Simulation summary

According to DFT-PBE, Cr$_2$PrSi$_2$C (space group No. 123) has a modulus of elasticity in shear of 114 GPa and a modulus of elasticity of 271 GPa.
At the DFT-PBE level, Y2Sc3O7 (space group C2/m) shows a magnetization M of 0.00 Bohr magnetons per atom.
At the RPBE level, TiHfPb$_2$O$_6$ (space group No. 160) (compare: mixture) shows a RPBE equilibrium volume of 14.18 Å3/atom and a formation energy computed using the RPBE functional of -2.231 eV per atom.
At the r2SCAN+U level, UYO$_4$ (space group No. 141) (remark: the magnetic order is undecided) shows a magnetization M of 0.17 Bohr magnetons per atom.
At the DFT-r2SCAN level, RuFeF$_8$ (space group No. 12) shows a maximum magnetic moment on an individual atom of 3.99 Bohr magnetons, a μ$_{0M}$ of 0.00 T and a magnetic energy difference ΔE = E$_{other}$ − E$_{FM}$ (lowest-energy other order) of -68 meV per magnetic atom.
According to DFT-r2SCAN, BaNa$_2$GeO$_4$ (space group No. 121) has an E$_{form}$ of -2.23 eV per atom.
At the r2SCAN+rVV10 level, MnLi$_2$S$_3$ (space group No. 12) shows a theoretical E$_g$ (direct) of 1.10 eV.
At the DFT-r2SCAN level, RbMgP (space group P4/nmm) shows a theoretical E$_g$ of 2.08 eV.